DFT results

With GGA-PBEsol, we obtain for Mg2NiGaO6 (space group R3) (-0.5% biaxial strain in the (0001) plane) a calculated band gap E_g of 0.00 eV.
With r2SCAN+D3(BJ), we obtain for α-tetrathiafulvalene (C6H4S4) (space group P21/c) (+1.5% biaxial strain in the (001) plane) a harmonic mean of the directional hole effective masses of 2.302 m₀.